1. bare Ru(0001), tetrakis(tert-butoxo)hafnium adsorbed on a full inhibitor layer of acetylacetone (enol) (bound by Hacac → C5H7O2* + ½ H2; 2.5 per nm²), less one molecule per cell,, 1.57 nm² cell, gas at 10 Pa: transition-state theory on rev-vdW-DF2//r2SCAN+rVV10 (remark: not checked against measurements; with estimated vibrations) log₁₀ of the equilibrium fractional surface coverage of the undissociated molecule at 250 °C, reactions excluded -7.8
2. amorphous TiO2 with 4.1 OH/nm², reaction O-H* + Ru(tmm)(CO)3 → O-Ru(CO)3(tmm·H)* (Ru(tmm)(CO)3 = tricarbonyl(trimethylenemethane)ruthenium) at a full inhibitor layer of acetylacetone (enol) (bound by Hacac + OH* → C5H7O2* + H2O; 2.0 per nm²), less one molecule per cell,, 1.46 nm² periodic slab, gas held at 10 Pa: transition-state theory on HSE06-D3(BJ)//r2SCAN+rVV10 (remark: not checked against measurements; one patch of a glass that a learned potential made; the product can fall back, so it assumes a further step that takes 1 s; with estimated vibrations) log10 of the net rate per site in s⁻¹ at 150 °C, for this reaction in the absence of competing ones -8.2, log10 of the net rate per site in s⁻¹ at 250 °C, for this reaction in the absence of competing ones -9.3, log10 of the net rate per site in s⁻¹ at 350 °C, for this reaction in the absence of competing ones -10.0
3. gaseous Zr(OMe)4, name: tetramethoxozirconium: binary-encounter-Bethe (BEB) theory on Hartree-Fock orbitals with an ωB97M-V threshold (remark: not checked against measurements; Hartree-Fock's electronic state may differ from DFT's) rate coefficient for ionization by electron impact (Maxwell–Boltzmann distribution, k_BT_e = 2 eV) 4.4e-16 m³/s, rate coefficient for ionization by electron impact (Maxwell–Boltzmann distribution, k_BT_e = 3 eV) 3.6e-15 m³/s, rate coefficient for ionization by electron impact (Maxwell–Boltzmann distribution, k_BT_e = 5 eV) 2.4e-14 m³/s, rate coefficient for ionization by electron impact (Maxwell–Boltzmann distribution, k_BT_e = 10 eV) 1.3e-13 m³/s
4. otherwise clean Si0.5Ge0.5(001) in its 2×1 reconstruction, reaction Cl* + H* → HCl(g) (recombinative desorption) at neighbouring atoms of two dimers in one row (Si-Cl and Si-H), A = 2.46 nm² per surface cell: rev-vdW-DF2//r2SCAN+rVV10 (remark: r2SCAN+rVV10 missed its lab check on barriers; no saddle was found; one random arrangement of the alloy) forward activation energy 2.41 eV